Simulation summary

formula & symmetry & system & theory & remark & result \\
\hline
RbGeF2Cl(010) surface & P2_1/m, No. 11 & 18.0 Å thin film & DFT (PBEsol) & - & γ_surf 0.15 J/m2 \\
Fe2Co2Ni & I4mm & (100) surface, 6.1 Å film & DFT (PBEsol) & - & density of states within about 0.2 eV of the Fermi energy 0.999 states/eV per atom; spin polarization P close to the Fermi level -62.00 %; maximum site-projected spin moment 2.887 Bohr magnetons \\
Co8Ni & I4/mmm, No. 139 & - & SCAN+rVV10 & - & density of states within about 0.4 eV of the Fermi energy 0.733 states/eV per atom; spin polarization P close to the Fermi level -59.53 %; maximum site-projected spin moment 1.866 Bohr magnetons \\
Sr2Ca4La & P3m1 & (11-20) surface, 3.9 Å film & DFT (PBEsol) & - & density of states within about 0.2 eV of the Fermi energy 1.774 states/eV per atom \\
CdZn2STe2 & I-4m2 & (100) surface, 8.4 Å film & hybrid DFT (HSE06) & - & mean distance to the closest neighbouring atom 2.508 Å; film thickness (nucleus to nucleus) 6.945 Å; minimum distance between any two atoms 2.295 Å \\
beta-ZrSi & Cmcm & (100) surface, 9.3 Å film & r²SCAN+D3(BJ)-ATM & - & WF 3.98 eV \\
Pt4Ni(110) surface & I4/m, No. 87 & 8.6 Å thin film & DFT (LDA) & - & magnetization M 0.24 μ_B/atom \\
IrO2 & P4_2/mnm, No. 136 & Re_Ir center, sublattice concentration 1/8 & vdW-DF2 & - & density of states within about 0.4 eV of the Fermi energy 0.472 states/eV per atom; spin polarization P close to the Fermi level -1.46 %; maximum site-projected spin moment 0.163 Bohr magnetons \\
LaY2Cu2Al7 & C2/m, No. 12 & Va_Al^0 center (7-fold site), 36 atoms/cell & hybrid DFT (HSE06) & - & density of states within about 0.4 eV of the Fermi energy 0.359 states/eV per atom \\
reidite (ZrSiO4) & I41/a & As substituting for O, 1 in 16 & DFT (PBEsol) & - & total magnetization of the cell 1 Bohr magnetons; maximum site-projected spin moment 0.288 Bohr magnetons \\
GeSi5(010) surface & P2_1/m, No. 11 & d_slab = 3.9 Å, hydrogen termination & hybrid DFT (HSE06) & - & CBM depth below vacuum 2.63 eV \\
RaHN & I4mm, No. 107 & Va_N^0 center, 24-atom simulation cell, with respect to the elemental phases & OFR2 & doubtful: it includes the strain energy of another functional's geometry & defect formation enthalpy ΔHf 1.61 eV \\